Computed values

| compound | space group | functional | ω of the strongest Raman line (ω > 50 cm⁻¹, HSE06) [cm-1] | dS/dΩ of the strongest Raman line with ω > 50 cm⁻¹ (HSE06) [10⁻⁹ per cm and steradian] | total Raman dS/dΩ (HSE06, non-LO modes with ω > 50 cm⁻¹) [10⁻⁹ per cm and steradian] | area of the most intense Raman band as a percentage of the total spectral area (HSE06) [%] | frequency of the highest optical mode at Γ calculated with the HSE06 hybrid functional, neglecting LO–TO splitting [cm-1] |
|---|---|---|---|---|---|---|---|
| monoclinic LiSn2O3(OH)3 | Cm | HSE06+D3 | 2503 | 208.8 | 478.9 | 44 | 2531 |